First-principles data

Formula; Symmetry; Case; Method; Remark; Result
TcIn7Ga24P32; No. 215; -; r2SCANh; -; magnetization M 0.00 Bohr magnetons per atom
Tl12Ru12O41; No. 119; -; r2SCAN meta-GGA; -; "G 80 GPa; Young's modulus 206 GPa"
Ni3ZnN; Pm-3m; (100) surface; r2SCAN meta-GGA; on the NiZn side of (100), C next to Ni, O to Ni and Zn; "r2SCAN E_act for CO2_ads dissociation 0.37 eV; r2SCAN energy of CO2 fragments coadsorbed on neighboring sites -0.79 eV"
Na2Sc4S5; No. 164; -; r2SCAN+rVV10; -; enthalpy of formation -1.90 eV/atom
Ag4SCl2; No. 227; -; r2SCAN+rVV10; -; enthalpy of formation -0.31 eV/atom
CrV2Te3; P63/mcm; (11-20) surface; RPBE; -; ΔE_H (RPBE) -0.23 eV
BaSrSb2O6; No. 146; -; r2SCAN meta-GGA; -; magnetization M 0.00 Bohr magnetons per atom
tetragonal SrSnO3(211) surface; No. 140; -; r2SCAN meta-GGA; -; specific surface energy 1.44 J m⁻²